{"compound": "isolated Mo adatom on Cu(111) with 25% Sb in the top layer", "method": "r2SCAN+rVV10", "remark": "functionals disagree on its spin; the added element's arrangement is assumed", "distance to the nearest Cu atom (at its lowest site) [Å]": 2.62, "height above the clean surface's outermost atom (at its lowest site) [Å]": 1.33, "Bader charge (at its lowest site) [e]": 0.50, "magnitude of its Hirshfeld spin moment (at its lowest site) [μB]": 3.55}